We ran r2SCAN on substitutional W on the Si site (W_Si) in CsCl-type ruthenium monosilicide (space group Pm-3m) (1/16 substitution) and found that its electronic density of states near the Fermi level (within about 0.4 eV) is 0.368 states/eV per atom.

We ran vdW-DF-cx on CuMoTi6 (space group I4/mmm) and found that its electronic density of states near the Fermi level (within about 0.4 eV) is 1.269 states/eV per atom.

We ran HSE12s on neutral antisite Zn on the Au sublattice (Zn_Au) (14-fold site) in Au10SrZn2 (space group P-1) (supercell size: 26 atoms) and found that its electronic density of states near the Fermi level (within about 0.4 eV) is 0.246 states/eV per atom.

When Sb3Se2Te2 (space group C2/m) is calculated with revTPSS, the electronic density of states near the Fermi level (within about 0.4 eV) is 0.370 states/eV per atom.

We ran LDA on a neutral Ni monovacancy (V_Ni) (site 2 of 2) in FeNi6Pd (space group P-6m2) (supercell size: 24 atoms) and found that its electronic density of states near the Fermi level (within about 0.4 eV) is 1.315 states/eV per atom, its DOS spin polarization near E_F is -53.52 %, its total magnetization of the cell is 19.48 Bohr magnetons and its max. atomic spin moment m_s is 2.808 Bohr magnetons.

We ran HSEsol on N4Ti3Zr (space group I4/mmm) and found that its electronic density of states near the Fermi level (within about 0.4 eV) is 0.332 states/eV per atom.

We ran LDA on substitutional Bi on the Co site (Bi_Co) in CoHfSi (space group Pnma) (1/8 substitution) and found that its electronic density of states near the Fermi level (within about 0.4 eV) is 0.615 states/eV per atom.

When LaZnIn (space group P63mc) is calculated with HSE06, the electronic density of states near the Fermi level (within about 0.4 eV) is 0.181 states/eV per atom.

We ran MS-B86bl on Ir substituting for Ru (site 2 of 2) in NbRu3 (space group I4/mmm) (1 in 24) and found that its electronic density of states near the Fermi level (within about 0.4 eV) is 1.010 states/eV per atom.

We ran r2SCAN on Cr5Pt3 (space group Cmmm) (remark: doubtful) and found that its electronic density of states near the Fermi level (within about 0.4 eV) is 0.553 states/eV per atom, its DOS spin polarization near E_F is 16.04 % and its max. atomic spin moment m_s is 3.059 Bohr magnetons.

When a neutral O interstitial defect (O_i) in La5Ru2Sn (space group Fmmm) (supercell size: 32 atoms) is calculated with r2SCAN, the electronic density of states near the Fermi level (within about 0.4 eV) is 0.749 states/eV per atom.

When Ca2BiS (space group R-3m) is calculated with LDA, the electronic density of states near the Fermi level (within about 0.4 eV) is 0.290 states/eV per atom.

We ran HSE06 on a neutral Al monovacancy (V_Al) (site 2 of 3) in Al4Ba2Ga3Mg (space group P-4m2) (supercell size: 30 atoms) and found that its electronic density of states near the Fermi level (within about 0.4 eV) is 0.248 states/eV per atom.

When substitutional Ga on the Ni site (Ga_Ni) in L12 MnNi3 (space group Pm-3m) (1/24 substitution) is calculated with PBEsol, the electronic density of states near the Fermi level (within about 0.4 eV) is 1.046 states/eV per atom, the DOS spin polarization near E_F is 21.52 % and the max. atomic spin moment m_s is 3.077 Bohr magnetons.

When substitutional Sn on the Ga site (Sn_Ga) (site 2 of 3) in Ga4Ni3RuY2 (space group P-4m2) (1/16 substitution) is calculated with HSE06, the electronic density of states near the Fermi level (within about 0.4 eV) is 0.405 states/eV per atom.

When substitutional Mg on the Ti site (Mg_Ti) in Cu3Au-type Pt3Ti (1/8 substitution) is calculated with HSE06 (remark: doubtful), the electronic density of states near the Fermi level (within about 0.4 eV) is 0.236 states/eV per atom.

When substitutional Ru on the Os site (Ru_Os) in filled skutterudite NdOs4P12 (1/8 substitution) is calculated with r2SCAN, the electronic density of states near the Fermi level (within about 0.4 eV) is 0.396 states/eV per atom, the DOS spin polarization near E_F is -0.90 %, the total magnetization of the cell is 6.484 Bohr magnetons and the max. atomic spin moment m_s is 2.814 Bohr magnetons.

We ran SCAN+rVV10 on Au7Zn (space group Fm-3m) and found that its electronic density of states near the Fermi level (within about 0.4 eV) is 0.304 states/eV per atom.

We ran HSE06 on a neutral Co vacancy in TiCo (space group Pnma) (32-atom cell) and found that its electronic density of states near the Fermi level (within about 0.4 eV) is 0.585 states/eV per atom.

We ran HSE06 on Ge substituting for Si (5-fold site) in Sr2Au4ZnSi3 (space group C222) (1 in 9) and found that its electronic density of states near the Fermi level (within about 0.4 eV) is 0.327 states/eV per atom.

We ran MS-PBEl on substitutional Ni on the Co site (Ni_Co) in CsCl-type cobalt aluminide (1/16 substitution) and found that its electronic density of states near the Fermi level (within about 0.4 eV) is 0.488 states/eV per atom.

We ran mBEEF on substitutional Mn on the Nb site (Mn_Nb) in C3Mo2NbW3 (space group P3m1) (1/4 substitution) and found that its electronic density of states near the Fermi level (within about 0.4 eV) is 0.456 states/eV per atom.

When Na3Pt10Si5 (space group R32) is calculated with HISS, the electronic density of states near the Fermi level (within about 0.4 eV) is 0.261 states/eV per atom.

When a neutral Y monovacancy (V_Y) in NSc2Y (space group R-3m) (supercell size: 36 atoms) is calculated with r2SCAN, the electronic density of states near the Fermi level (within about 0.4 eV) is 0.914 states/eV per atom.

We ran PBEsol on Ag2BRh4Sc2 (space group I4/mmm) and found that its electronic density of states near the Fermi level (within about 0.4 eV) is 0.412 states/eV per atom, its arithmetic mean of the Voigt and Reuss shear moduli is 69.29 GPa, its isotropic Young's modulus in the Voigt–Reuss–Hill (VRH) scheme is 184.1 GPa, its elastic constant C11 is 304.4 GPa, its elastic constant C12 is 86.39 GPa and its elastic constant C13 is 141.5 GPa.

When substitutional Ga on the Al site (Ga_Al) (site 8 of 15) in Al13Co4 (space group Pnnm) (1/78 substitution) is calculated with HSE06, the electronic density of states near the Fermi level (within about 0.4 eV) is 0.230 states/eV per atom.

When MgS2Sc (space group R-3m) is calculated with LDA, the electronic density of states near the Fermi level (within about 0.4 eV) is 0.468 states/eV per atom.

We ran r2SCAN on Be substituting for Ge in Fe3Ge (space group Pm-3m) (1 in 8) and found that its electronic density of states near the Fermi level (within about 0.4 eV) is 0.478 states/eV per atom, its DOS spin polarization near E_F is -2.08 %, its total magnetization of the cell is 60.44 Bohr magnetons and its max. atomic spin moment m_s is 2.678 Bohr magnetons.

When CuLa8Sn2 (space group P-1) is calculated with SG4, the electronic density of states near the Fermi level (within about 0.4 eV) is 1.167 states/eV per atom.

We ran SCAN on Mg8LaAg4 (space group I4/mmm) and found that its electronic density of states near the Fermi level (within about 0.4 eV) is 0.502 states/eV per atom.

When substitutional P on the Se site (P_Se) (next to 6 Sn) in Ag4Se5Sn2 (space group P-1) (1/15 substitution) is calculated with LDA, the electronic density of states near the Fermi level (within about 0.4 eV) is 0.466 states/eV per atom.

We ran rSCAN on Ir4Mg3Zr (space group Im-3m) and found that its electronic density of states near the Fermi level (within about 0.4 eV) is 0.310 states/eV per atom.